compound  symmetry  case  method  result
SO3  P21/c  +1.5% shear strain between [001] and [010]  r2SCAN+D3(BJ)  total energy per atom referenced to zero strain 0.074 meV/atom; shear stress component 0.125 GPa
rutile tin dioxide  -  uniaxial ε_[110] = +1.6%, ε⊥ = 0  BEEF-vdW  total energy per atom referenced to zero strain 3.095 meV/atom; stress along the uniaxial loading direction (positive for tension) 5.180 GPa
InS (indium monosulfide)  #160  biaxially strained by -1.2% in the (0001) plane  rev-vdW-DF2  total energy per atom referenced to zero strain 2.327 meV/atom; average in-plane stress (σxx + σyy)/2 (tensile > 0) -1.106 GPa
Ti₃TaNb₂W₃Al₃  #44  biaxially strained by +2% in the (001) plane, cell otherwise fixed  HSE06 hybrid DFT  total energy per atom referenced to zero strain 16.38 meV/atom; average in-plane stress (σxx + σyy)/2 (tensile > 0) 7.719 GPa